DFT results

We ran HISS on hexagonal Pd6GeSi2 in P-62m and found that its density of states within about 0.2 eV of the Fermi energy is 0.147 states/eV per atom.

When Ta3NbC2N2 in Pmm2 is calculated with r²SCAN-L, the density of states within about 0.2 eV of the Fermi energy is 0.538 states/eV per atom.

We ran DFT-LDA on hexagonal VIrMn intermetallic in P6_3/mmc and found that its density of states within about 0.2 eV of the Fermi energy is 1.038 states/eV per atom.

We ran vdW-DF-cx on tetragonal SrMg2Sn2 intermetallic in I4/mmm (+1.2% strain applied along the [110] axis) and found that its density of states within about 0.2 eV of the Fermi energy is 0.377 states/eV per atom, its strain-induced change in total energy is 0.591 meV atom⁻¹ and its uniaxial stress σ (positive in tension) is 0.544 GPa.

When monoclinic MoIn intermetallic in P2_1/m is calculated with MS2, the density of states within about 0.2 eV of the Fermi energy is 0.626 states/eV per atom and the ⟨vF⟩ is 4.597 10⁵ m/s.

When trigonal PtAg2CuAl4 intermetallic in P3m1 is calculated with DFT-LDA, the density of states within about 0.2 eV of the Fermi energy is 0.181 states/eV per atom.

We ran MS-B86bl on trigonal Co2SnGe2 (cobalt tin germanide) in P-3m1 and found that its density of states within about 0.2 eV of the Fermi energy is 0.531 states/eV per atom.

We ran HSE06 hybrid DFT on fluorite-type Al2Pt (-3.6% uniaxial deformation along [001], cell otherwise fixed) and found that its density of states within about 0.2 eV of the Fermi energy is 0.330 states/eV per atom, its ⟨vF⟩ is 11.70 10⁵ m/s, its strain-induced change in total energy is 15.83 meV atom⁻¹ and its uniaxial stress σ (positive in tension) is -8.297 GPa.

When tetragonal Ta2W2Co intermetallic in I4/mmm is calculated with DFT (PBEsol) (remark: not the ground state), the density of states within about 0.2 eV of the Fermi energy is 0.930 states/eV per atom, the spin polarization near the Fermi level is 21.82 %, the Hill shear modulus is 86.82 GPa, the Hill Young's modulus EH is 233.3 GPa, the elastic stiffness constant C11 is 376.8 GPa and the elastic stiffness constant C12 is 226.9 GPa.

We ran LDA (VWN) on hexagonal YAuIn intermetallic in P-62m and found that its density of states within about 0.2 eV of the Fermi energy is 0.376 states/eV per atom.

We ran r2SCAN meta-GGA on ZrNbN2 in P4/mmm (+3.38% shear strain between [110] and [001]) and found that its density of states within about 0.2 eV of the Fermi energy is 0.444 states/eV per atom, its ⟨vF⟩ is 8.292 10⁵ m/s, its strain-induced change in total energy is 4.233 meV atom⁻¹ and its shear stress τ is 3.694 GPa.

We ran r²SCAN+D3(BJ) on trigonal Ga3AsSb2 in P3m1 and found that its density of states within about 0.2 eV of the Fermi energy is 0.019 states/eV per atom.

When cubic Ti3PbB (titanium lead boride) in Pm-3m is calculated with HSE06 hybrid DFT, the density of states within about 0.2 eV of the Fermi energy is 0.535 states/eV per atom, the Hill shear modulus is 86.48 GPa, the Hill Young's modulus EH is 215.0 GPa, the elastic stiffness constant C11 is 296.8 GPa, the elastic stiffness constant C12 is 61.04 GPa and the elastic stiffness constant C44 is 70.15 GPa.

We ran r²SCAN-L on SrPdAl3 in I4mm and found that its density of states within about 0.2 eV of the Fermi energy is 0.434 states/eV per atom.

When cubic Pt6CuSb (platinum copper antimonide) in Fm-3m is calculated with rev-vdW-DF2 (remark: doubtful: the average over energy may be far from the value at the Fermi level itself, and can even change the other way), the density of states within about 0.2 eV of the Fermi energy is 0.740 states/eV per atom.

When VMoSi2 in Pmm2 (on the lattice of TiMoSi2) is calculated with WC, the density of states within about 0.2 eV of the Fermi energy is 0.754 states/eV per atom and the ⟨vF⟩ is 4.066 10⁵ m/s.

When orthorhombic LaCu2Pt3 intermetallic in Cmmm is calculated with HSEsol, the density of states within about 0.2 eV of the Fermi energy is 0.311 states/eV per atom.

When hexagonal LiIr intermetallic in P-6m2 is calculated with vdW-DF, the density of states within about 0.2 eV of the Fermi energy is 0.713 states/eV per atom, the intraband plasma frequency ωp (isotropic average) is 7.035 eV, the bare in-plane plasma frequency ωp,ab is 8.603 eV, the unscreened plasma frequency along c is 0.671 eV, the orientationally averaged ρλ figure of merit is 7.906 10⁻¹⁶ Ω m² and the (ρλ)_ab is 5.298 10⁻¹⁶ Ω m².

We ran LDA (VWN) on TaSi in Pnma (-1% uniaxial strain along [001]) and found that its density of states within about 0.2 eV of the Fermi energy is 0.543 states/eV per atom.

When rhombohedral Y2Ga2Se (yttrium gallium selenide) in R-3m is calculated with BLYP, the density of states within about 0.2 eV of the Fermi energy is 0.238 states/eV per atom.

When orthorhombic TiPSe in Immm is calculated with r²SCAN+SOC, the density of states within about 0.2 eV of the Fermi energy is 0.169 states/eV per atom.

We ran HSE06 hybrid DFT on FeGa in Pm-3m (on the lattice of FeAl) and found that its density of states within about 0.2 eV of the Fermi energy is 0.581 states/eV per atom, its spin polarization near the Fermi level is -72.33 % and its largest local magnetic moment (spin contribution) is 2.659 μ_B.

We ran rev-vdW-DF2 on Pb2SiGe3 in Imm2 (on the lattice of Sn2SiGe3) and found that its density of states within about 0.2 eV of the Fermi energy is 0.167 states/eV per atom.

When Zr4NiCu in P4/mmm is calculated with DFT (PBEsol), the density of states within about 0.2 eV of the Fermi energy is 0.634 states/eV per atom, the Hill shear modulus is 49.10 GPa, the Hill Young's modulus EH is 130.2 GPa, the elastic stiffness constant C11 is 203.1 GPa, the elastic stiffness constant C12 is 73.34 GPa and the elastic stiffness constant C13 is 100.8 GPa.

We ran WC on CdYAl4 in Immm and found that its density of states within about 0.2 eV of the Fermi energy is 0.326 states/eV per atom.

When orthorhombic VCu intermetallic in Cmmm is calculated with HSE06 hybrid DFT, the density of states within about 0.2 eV of the Fermi energy is 0.708 states/eV per atom and the ⟨vF⟩ is 3.963 10⁵ m/s.

When L12 Ti3Al in Pm-3m is calculated with DFT (PBEsol), the density of states within about 0.2 eV of the Fermi energy is 0.970 states/eV per atom, the intraband plasma frequency ωp (isotropic average) is 3.263 eV and the orientationally averaged ρλ figure of merit is 12.56 10⁻¹⁶ Ω m².

We ran AM05 on tetragonal NiCuSn4 intermetallic in P4/mmm (+3.6% shear deformation between [110] and [001]) and found that its density of states within about 0.2 eV of the Fermi energy is 0.371 states/eV per atom and its shear stress τ is 0.962 GPa.

When cubic MgHfPd2 intermetallic in Fm-3m (+2% (111) biaxial strain) is calculated with HSE06 hybrid DFT, the density of states within about 0.2 eV of the Fermi energy is 0.454 states/eV per atom, the ⟨vF⟩ is 7.539 10⁵ m/s, the strain-induced change in total energy is 7.732 meV atom⁻¹ and the direction-averaged in-plane stress σip (positive for tension) is 3.656 GPa.

When orthorhombic W2Mo intermetallic in Cmmm is calculated with vdW-DF3-opt2, the density of states within about 0.2 eV of the Fermi energy is 0.505 states/eV per atom.

We ran HSE06 hybrid DFT on rhombohedral ordered InP0.25Sb0.75 in R3m and found that its density of states within about 0.2 eV of the Fermi energy is 0.028 states/eV per atom, its Hill shear modulus is 24.84 GPa, its Hill Young's modulus EH is 63.59 GPa, its elastic stiffness constant C11 is 84.60 GPa, its elastic stiffness constant C12 is 31.40 GPa and its elastic stiffness constant C13 is 26.94 GPa.

When rhombohedral Mg4LiAg2 intermetallic in R-3m (constrained to the Mg4PdAg2 lattice) is calculated with rev-vdW-DF2, the density of states within about 0.2 eV of the Fermi energy is 0.366 states/eV per atom.